Calculated properties

HSE06 gives a (100) film of AuAg4In (about 13 Å thick (on the ordered crystal's own axes), with Pd for the outermost Ag) a calculated energy gap of 0.00 eV.